Simulation summary

Crystal	Space group	System	Theory	Density [g/cm³]	Mean distance to the nearest neighbour [Å]	Lattice constant a [Å]	Lattice constant b [Å]	Lattice constant c [Å]	Mean distance from Ir to its 16 nearest neighbours [Å]
Nb2CoIrNi8	Pmn21	2 + 2 superlattice	r2SCAN meta-GGA	10.54	2.442	4.657	9.314	6.587	2.765